Simulation summary

* monoclinic CrCuS4Ti (P2, No. 3): r2SCAN meta-GGA magnetization M 0.00 Bohr magnetons per atom
* rhombohedral As2Pb3S4Te2 (R-3m, No. 166): r²SCAN+rVV10 shifted to the HSE06 gap refractive index extrapolated to infinite wavelength 4.55, electronic contribution to the dielectric constant 20.7, optical constant n at 589 nm 5.91, static electronic birefringence 0.253, double refraction for 589 nm light 0.466, direct optical absorption onset E_onset at 1 μm⁻¹ 0.84 eV
* AmCmV2O8 (I-4m2): r2SCAN meta-GGA enthalpy of formation -3.09 eV/atom
* antiperovskite CLa3Sn: r2SCAN meta-GGA colour parameter L* 71, CIE a* -2, b* coordinate in CIELAB colour space -3, CIELAB chroma C* 4
* monoclinic Ag2Au8Sc (C2/m, No. 12): r2SCAN meta-GGA colour parameter L* 83, CIE a* 3, b* coordinate in CIELAB colour space 9, CIELAB chroma C* 10
* monoclinic PdS4Zr2 (Cm, No. 8): r2SCAN meta-GGA energy above the convex hull 15 meV per atom, E_coh per atom 5.43 eV/atom, crystal density 4.66 g/cc
* trigonal F6SnSrZn (P312, No. 149): r2SCAN meta-GGA effective mass of electrons 0.71 m₀
* monoclinic Ni2Pd3Ti4 (C2/m, No. 12): r2SCAN meta-GGA Ti 3d orbital occupancy per atom 2.9, centroid of the occupied Ti 3d PDOS (EF = 0) -1.97 eV, Ni 3d orbital occupancy per atom 8.8, centroid of the occupied Ni 3d PDOS (EF = 0) -2.04 eV, Pd 4d orbital occupancy per atom 9.2, centroid of the occupied Pd 4d PDOS (EF = 0) -3.90 eV
* tetragonal Ca2SrZn (P4mm, No. 99): r2SCAN meta-GGA unscreened free-carrier plasma energy ħω_p 3.83 eV, minimum Drude plasma frequency over polarization directions 3.73 eV, lowest plasmon excitation energy 9.22 eV, −ε′/ε″ (633 nm) 1.9, solar absorptivity of the opaque material 29 %, T_vis of a 10 nm film 63 %
* orthorhombic AgCl4CuK2 (Imma, No. 74): r²SCAN+rVV10 Cl 3p orbital occupancy per atom 5.7, occupied Cl 3p band center relative to the valence band maximum -3.48 eV
* triclinic Cl8Cu2KTe (P-1, No. 2): r²SCAN+rVV10 mean atomic volume 26.3 Å3/atom
* cubic Cu2InLa (Fm-3m, No. 225): r2SCAN meta-GGA In 5s orbital occupancy per atom 1.2, centroid of the occupied In 5s PDOS (EF = 0) -5.56 eV, In 5p orbital occupancy per atom 2.4, centroid of the occupied In 5p PDOS (EF = 0) -2.14 eV
* monoclinic Fe2PtRh6 (C2/m, No. 12): r2SCAN meta-GGA Fe 3d orbital occupancy per atom 6.4, centroid of the occupied Fe 3d PDOS (EF = 0) -3.67 eV, Rh 4d orbital occupancy per atom 8.2, centroid of the occupied Rh 4d PDOS (EF = 0) -2.94 eV, Pt 5d orbital occupancy per atom 8.9, centroid of the occupied Pt 5d PDOS (EF = 0) -4.07 eV
* C40 VGe2 (P6422): r2SCAN meta-GGA μ_0M_s 0.11 T, spin polarization P at the Fermi energy 34 %
* tetragonal La3O16SrV4 (P-4m2, No. 115): r2SCAN meta-GGA strontium electric field gradient (Vzz) 0.76 ×10²¹ V/m², electric field gradient asymmetry η at the strontium nucleus 0.00, unsigned quadrupole coupling constant (QCC) of Sr 5.58 MHz, position of the highest-frequency peak in the strontium NQR spectrum 0.929 MHz
* triclinic BiCu2F6 (P-1, No. 2): r²SCAN+U avg. Bader charge (Bi) 2.28 e, avg. Bader charge (Cu) 1.13 e, avg. Bader charge (F) -0.76 e